the aqueous cleavage of the Ti-N bond of Ti(OH)3-NHTi(OH)3 (a cluster model of the oxidised surface of a nitride of Ti) by HF, 3 further explicit waters, etchant at 1 mol/L, a path on which the metal first binds the new group / ωB97M-V/SMD//B3LYP-D4 (remark: this method missed its lab check; includes the metal's uptake of water; the metal may hold too few waters; forms with a further bridge, which can be much lower, were left out) / relative electronic energy of the intermediate with the bond uncleaved and a new ligand other than water at the metal center (separated reactants = 0): -147.8 kJ mol⁻¹